Calculated properties

Within HSE06, a N-site vacancy adjacent to a C dopant on a Si site (V_N–C_Si) in β-trisilicon tetranitride (space group P6₃/m) (on the N site with 3 Si neighbours at a mean 1.74 Å, net spin 0 μB at charge -1 and 1 μB at charge -2, in a metastable form at charge -1) (remark: such values missed their lab check) is found to have a relaxation energy (charge -1, from the geometry of charge -2) of 0.86 eV, a Huang Rhys factor (charge -1, from the geometry of charge -2) of 10, an effective phonon energy (charge -1, along the -1/-2 configuration coordinate) of 74 meV, a relaxation energy (charge -2, from the geometry of charge -1) of 0.86 eV, a Huang Rhys factor (charge -2, from the geometry of charge -1) of 10 and an effective phonon energy (charge -2, along the -1/-2 configuration coordinate) of 75 meV.

Cr on B's site in BN (space group F-43m) (net spin 3 μB at charge 0 and 4 μB at charge -1) was studied in DD-r²SCAN (remark: such values missed their lab check), where its relaxation energy (charge 0, from the geometry of charge -1) equals 0.60 eV, its Huang Rhys factor (charge 0, from the geometry of charge -1) equals 8.0, its effective phonon energy (charge 0, along the 0/-1 configuration coordinate) equals 64 meV, its relaxation energy (charge -1, from the geometry of charge 0) equals 0.60 eV, its Huang Rhys factor (charge -1, from the geometry of charge 0) equals 7.8 and its effective phonon energy (charge -1, along the 0/-1 configuration coordinate) equals 65 meV.

Within r2SCAN, substitutional Pt (Pt_C) in diamond (carbon) (net spin 0 μB at charge 0 and 1 μB at charge -1, in a metastable form at charge -1) (remark: the spin is unsure; such values missed their lab check) is found to have a relaxation energy (charge 0, from the geometry of charge -1) of 0.15 eV, a Huang Rhys factor (charge 0, from the geometry of charge -1) of 3.9, an effective phonon energy (charge 0, along the 0/-1 configuration coordinate) of 38 meV, a relaxation energy (charge -1, from the geometry of charge 0) of 0.13 eV, a Huang Rhys factor (charge -1, from the geometry of charge 0) of 3.6 and an effective phonon energy (charge -1, along the 0/-1 configuration coordinate) of 36 meV.

An O interstitial adjacent to the vacancy (Oᵢ–V_Ge) in α-germanium (net spin 0 μB at charge 0 and 1 μB at charge -1) was studied in DD-r²SCAN (remark: such values missed their lab check), where its relaxation energy (charge 0, from the geometry of charge -1) equals 0.08 eV, its Huang Rhys factor (charge 0, from the geometry of charge -1) equals 7.3, its effective phonon energy (charge 0, along the 0/-1 configuration coordinate) equals 11 meV, its relaxation energy (charge -1, from the geometry of charge 0) equals 0.09 eV, its Huang Rhys factor (charge -1, from the geometry of charge 0) equals 7.9 and its effective phonon energy (charge -1, along the 0/-1 configuration coordinate) equals 12 meV.

Within r2SCAN, a Ti dopant on a Ga site (Ti_Ga) in CuAu-I ordered In₀.₅Ga₀.₅As (net spin 0 μB at charge +1 and 1 μB at charge 0) (remark: one charge would lose its carrier to a band; such values missed their lab check) is found to have a relaxation energy (charge +1, from the geometry of charge 0) of 0.12 eV, a Huang Rhys factor (charge +1, from the geometry of charge 0) of 5.4, an effective phonon energy (charge +1, along the +1/0 configuration coordinate) of 20 meV, a relaxation energy (charge 0, from the geometry of charge +1) of 0.12 eV, a Huang Rhys factor (charge 0, from the geometry of charge +1) of 5.4 and an effective phonon energy (charge 0, along the +1/0 configuration coordinate) of 20 meV.

A native O interstitial (Oᵢ) in cubic yttrium sesquioxide (net spin 1 μB at charge -1 and 0 μB at charge -2) was studied in DD-r²SCAN (remark: one charge is never the lowest (negative U); such values missed their lab check), where its relaxation energy (charge -1, from the geometry of charge -2) equals 1.45 eV, its Huang Rhys factor (charge -1, from the geometry of charge -2) equals 40, its effective phonon energy (charge -1, along the -1/-2 configuration coordinate) equals 32 meV, its relaxation energy (charge -2, from the geometry of charge -1) equals 1.72 eV, its Huang Rhys factor (charge -2, from the geometry of charge -1) equals 45 and its effective phonon energy (charge -2, along the -1/-2 configuration coordinate) equals 35 meV.

A vacancy of Zn in ZnTe (space group F-43m) (net spin 0 μB at charge 0 and 1 μB at charge -1) was studied in DD-r²SCAN (remark: the spin is unsure; such values missed their lab check), where its relaxation energy (charge -1, from the geometry of charge 0) equals 1.59 eV.

Within DD-r²SCAN, a C dopant on an O site adjacent to an As dopant on a Si site (C_O–As_Si) in alpha-quartz silicon(IV) oxide (space group P3₂21) (net spin 1 μB at charge 0 and 0 μB at charge -1) (remark: it has rearranged away from the named sites; such values missed their lab check) is found to have a relaxation energy (charge 0, from the geometry of charge -1) of 1.28 eV, a Huang Rhys factor (charge 0, from the geometry of charge -1) of 30, an effective phonon energy (charge 0, along the 0/-1 configuration coordinate) of 34 meV, a relaxation energy (charge -1, from the geometry of charge 0) of 1.28 eV, a Huang Rhys factor (charge -1, from the geometry of charge 0) of 29 and an effective phonon energy (charge -1, along the 0/-1 configuration coordinate) of 36 meV.